B2GP-PLYP-D3(BJ)//ωB97X-D3(BJ) predicts that the gas-phase dissociative ionization e⁻ + AlMe(NEtMe) → Al(NEtMe) + CH3⁺ + 2 e⁻ (remark: not checked against measurements) has a thermochemical threshold energy at 0 K of 11.41 eV. B2GP-PLYP-D3(BJ)//ωB97X-D3(BJ) gives the gas-phase electron-impact dissociative ionization TaH4 + e⁻ → H⁺ + TaH3 + 2e⁻ (remark: not checked against measurements) a thermochemical threshold energy at 0 K of 16.55 eV. ωB97M-V//ωB97X-D3(BJ) gives the gas-phase ion-pair formation e⁻ + InMe3(SMe2) → InMe3⁻ + Me2S⁺ + e⁻ (remark: not checked against measurements) a thermochemical threshold energy at 0 K of 8.91 eV. r2SCAN-D4//ωB97X-D3(BJ) gives the gas-phase dissociative electron attachment e⁻ + RhCp(NH3) → Rh(NH3)⁻ + Cp (remark: not checked against measurements) a thermochemical threshold energy at 0 K of 3.10 eV. PBE0-D3(BJ)//ωB97X-D3(BJ) gives the gas-phase dissociative ionization e⁻ + SiMe2(OSiH3) → SiMe(OSiH3) + CH3⁺ + 2 e⁻ (remark: not checked against measurements) a thermochemical threshold energy at 0 K of 12.45 eV. r2SCAN-D4//ωB97X-D3(BJ) predicts that the gas-phase dissociative electron attachment e⁻ + MoH2Cl3 → MoHCl3⁻ + H (remark: not checked against measurements) has a thermochemical threshold energy at 0 K of -0.39 eV. r2SCAN-D4//ωB97X-D3(BJ) gives ion-pair production in the gas phase (e + AsCl2(NCO) → AsCl2⁺ + NCO⁻ + e) (remark: not checked against measurements) a thermochemical threshold energy at 0 K of 8.45 eV. r2SCAN-D4//ωB97X-D3(BJ) predicts that the gas-phase dissociative ionization e⁻ + SnMe(NH2)2 → Sn(NH2)2⁺ + CH3 + 2 e⁻ (remark: not checked against measurements) has a thermochemical threshold energy at 0 K of 9.13 eV. CCSD(T)//ωB97X-D3(BJ) predicts that Br⁻ production by DEA to gas-phase BBrI2 with BI2 as the neutral fragment (remark: not checked against measurements) has a thermochemical threshold energy at 0 K of 0.83 eV. B2GP-PLYP-D3(BJ)//ωB97X-D3(BJ) gives dissociative attachment of a free electron to an isolated ZrCl molecule to form Zr⁻ and Cl (remark: not checked against measurements; a ground state's spin is unsure; an atom's spin-orbit lowering may be too small) a thermochemical threshold energy at 0 K of 4.43 eV. PBE0-D3(BJ)//ωB97X-D3(BJ) predicts that the reaction Te(SiH3)2(g) + e⁻ → Te(SiH3)(g) + SiH3⁺(g) + 2e⁻ (remark: not checked against measurements) has a thermochemical threshold energy at 0 K of 10.90 eV. ωB97M-V//ωB97X-D3(BJ) gives the gas-phase dissociative ionization e⁻ + TiF2(NMe2) → TiF(NMe2) + F⁺ + 2 e⁻ (remark: not checked against measurements) a thermochemical threshold energy at 0 K of 23.96 eV. r2SCAN-D4//ωB97X-D3(BJ) gives the gas-phase ion-pair formation e⁻ + GaMe(OH)2 → Ga(OH)2⁻ + CH3⁺ + e⁻ (remark: not checked against measurements) a thermochemical threshold energy at 0 K of 11.18 eV. PBE0-D3(BJ)//ωB97X-D3(BJ) predicts that ion-pair production in the gas phase (e + HfCl(OH) → Hf(OH)⁺ + Cl⁻ + e) (remark: not checked against measurements; the spin-orbit correction may lower a closed shell slightly too much) has a thermochemical threshold energy at 0 K of 7.99 eV. PBE0-D3(BJ)//ωB97X-D3(BJ) gives the gas-phase dissociative ionization e⁻ + SeO2F → SeO2 + F⁺ + 2 e⁻ (remark: not checked against measurements) a thermochemical threshold energy at 0 K of 19.36 eV. r2SCAN-D4//ωB97X-D3(BJ) predicts that the gas-phase dissociative ionization e⁻ + Hf(NEtMe)2 → Hf(NEtMe)⁺ + NEtMe + 2 e⁻ (remark: not checked against measurements) has a thermochemical threshold energy at 0 K of 9.32 eV.